First-principles data

Compound & Symmetry & Case & Method & Remark & Result \\
\hline
rhombohedral Mo$_2$PS$_2$ & R$\bar{3}$m & at 6 GPa & PBE+D3(BJ) & - & volume 14.8 Å³/atom \\
Ga2PAs & Pmn21 & - & r²SCAN & without LO-TO splitting & highest zone-center phonon 371 cm-1 \\
trigonal Zn$_2$Hg$_3$MgS$_6$ & P3m1 & -1.5% strain applied along the [0001] axis & GGA-PBE & - & lattice constant a 4.081 Å; lattice constant c 19.78 Å; density 5.524 g/cm³; mean distance to the nearest neighbour 2.444 Å; shortest distance from Zn to its first shell of neighbours 2.336 Å; longest distance from Zn to its first shell of neighbours 2.448 Å \\
tetragonal AlGaMgSe$_4$ & I$\bar{4}$ & - & r²SCAN & - & electron effective mass 0.24 m_e \\